According to HSE06, HgAl2S4 [Fd-3m] has a calculated VBM–CBM gap of 2.4 eV.
At the r2SCAN level, Ce2Co12P7 [#174] shows a formation enthalpy of -0.7 eV per atom.
At the r2SCAN level, the (11-20) face of MgZn4S5 [#156] shows a valence band maximum below the vacuum level of 6.3 eV.
According to r2SCAN, perovskite thulium nickelate [#62] has a formation enthalpy of -2.6 eV per atom.
At the r2SCAN+rVV10 level, HgBe2Se3 [Fdd2] shows an electron DOS mass of 0.23 mₑ, a valence-band DOS effective mass of 1.08 mₑ, a closest approach in energy of the next band to the lowest conduction band in the vicinity of the CBM of 0.40 eV, a smallest principal value of the conduction-band effective mass tensor of 0.17 mₑ, a heaviest principal electron mass of 0.30 mₑ and an energy of the lowest opposite-spin conduction state above the conduction band minimum of 0.00 eV.
At the HSEsol level, Ti4V7MoO28 [#1] shows an atomic volume of 16 Å³/atom.
At the r2SCAN level, RuIr3O8 [#71] shows a particle elongation (Gibbs–Wulff construction) of 1.03, an equilibrium morphology flatness of 1.02, a proportion of the equilibrium particle surface occupied by the dominant facet type of 49 %, a surface energy weighted by Wulff facet area fractions of 1.804 J/m^2, a formation energy E_f of 5 nm NPs of -0.860 eV per atom and a particle sphericity from the Wulff construction of 0.91.
At the r2SCAN level, Cu16NiGa15Se24S8 [#1] shows a formation enthalpy of -0.6 eV per atom.
At the r2SCANh level, Li16Tl15Zn16AuS32 [P1] shows an atomic volume of 21 Å³/atom.
At the r2SCAN level, Sm2Pd5Cu5 [#47] shows an atomic volume of 16 Å³/atom.
According to r2SCAN, Ni5Si2 [#66] has a surface energy weighted by Wulff facet area fractions of 2.02 J/m^2, a proportion of the equilibrium particle surface occupied by the dominant facet type of 30 %, an equilibrium morphology flatness of 1, a particle elongation (Gibbs–Wulff construction) of 1.01, a particle sphericity from the Wulff construction of 0.95 and a formation energy E_f of 5 nm NPs of -0.259 eV per atom.
At the r2SCAN+U (on a learned potential's structures, which DFT didn't relax again where its forces were small, with any size correction from that potential's own relaxations) level, CaCoSi2O6 [C2/c] shows a migration energy Em of Cu_i along the easiest route of 0.314 eV.